DFT results

1. AlRh2Mo (space group P4/mmm, #123): LDA (remark: doubtful: it includes the strain energy of another functional's geometry) formation enthalpy -0.64 eV per atom
2. VCu3 (space group Fm-3m): optPBE-vdW formation enthalpy 0.17 eV per atom
3. monoclinic Pt3Si: BEEF-vdW formation enthalpy -0.49 eV per atom [lab value: Pt3Si (phase not stated): formation enthalpy -211 kJ/mol (298 K)]
4. AuCuPd2V6 (space group Amm2, #38): r2SCAN+SOC formation enthalpy -0.14 eV per atom